MoF5 on B-precovered Mo(110) (23.2 B/nm²), A = 1.12 nm² by r²SCAN+rVV10//rev-vdW-DF2 (remark: the same calculation in rev-vdW-DF2 missed its lab check on clean surfaces; a ligand has nearly left the adsorbed molecule; an adsorbed state may be short-lived; it may split as it lands) => change in adsorption energy relative to the clean surface (positive = weaker binding) 2.29 eV
H2 on I-precovered Ru(0001) (5.9 I/nm²), A = 1.02 nm² by r²SCAN+rVV10//rev-vdW-DF2 (remark: the same calculation in rev-vdW-DF2 missed its lab check on clean surfaces; it may split as it lands) => change in adsorption energy relative to the clean surface (positive = weaker binding) 0.02 eV
Rh(cod)Cp adsorbed on Rh(111) precovered with 5.7 NH per nm², 1.57 nm² cell, cod: 1,5-cyclooctadiene by optB88-vdW//rev-vdW-DF2 (remark: the same calculation in rev-vdW-DF2 missed its lab check on clean surfaces; it binds differently on the clean surface) => change in adsorption energy relative to the clean surface (positive = weaker binding) 0.26 eV
atomic O adsorbed on Ir(111) precovered with 5.0 O per nm², 1.61 nm² cell by RPBE//rev-vdW-DF2 (remark: the same calculation in rev-vdW-DF2 missed its lab check on clean surfaces; the clean surface's cell may differ in width) => change in adsorption energy relative to the clean surface (positive = weaker binding) 0.38 eV